DFT (r2SCAN) run on BaGa2Al2 [I4/mmm] (remark: metallic, and in good metals electrons carry most of the heat) finished: carrier thermal conductivity LσT at 300 K calculated with PBEsol = 27 W m-1 K-1, B/G ratio = 1.37, v_l = 4.79 km/s, speed of sound (transverse waves) = 2.91 km/s, average elastic wave velocity v_m = 3.22 km/s, θ_D = 340 K, minimum lattice thermal conductivity = 0.74 W m-1 K-1